Crystal  Case  Method  Remark  Result
H/Ru(0001) (1 ML, fcc hollow)  C atom (in C4HF6; bonded to H and 2 C, and to Ru of the surface) of reacted hexafluorobutadiene (turned into C4HF6 (with H from the slab, on Ru)), coverage 0.99 × 10¹⁴ cm⁻²  RPBE ΔSCF on r²SCAN+rVV10 geometries  not checked against measurements; other products may be lower  core-level C 1s binding-energy shift (relative to C bonded to 2 C and F in gaseous C4F6, after adding the adsorbate-free surface's work function) -4.86 eV
α-cristobalite SiO2(101) with 2.4 OSiMe3 and 2.4 OH per nm²  C atom (in a molecule with no bond to the surface; bonded to H and 2 C) of intact adsorbed acetylacetone (enol), coverage 0.61 per nm²  PBEsol ΔSCF on r²SCAN+rVV10 geometries  not checked against measurements; one of several forms of this termination; at best metastable, as a reacted form is lower  C 1s CLS vs. gaseous acetylacetone (C site bonded to H and 2 C) -0.38 eV
amorphous HfO2 with 6.7 OH groups/nm²  C atom (bonded to 3 H and N; one of 2 alike) of intact adsorbed HNMe2, coverage 0.84 × 10¹⁴ cm⁻²  HSE06 ΔSCF on r²SCAN+rVV10 geometries  not checked against measurements; one small patch, and a learned potential made the glass  core-level C 1s binding-energy shift (relative to C bonded to 3 H and N in gaseous HNMe2) -0.60 eV